{"formula": "Hf2TiS3Se2Te", "sg": "Cm", "xc": "TM", "remark": "doubtful: it includes the strain energy of another functional's geometry", "energy of mixing from Hf3S3Se2Te and Ti3S3Se2Te in the Cm structure [meV/atom]": 23.72}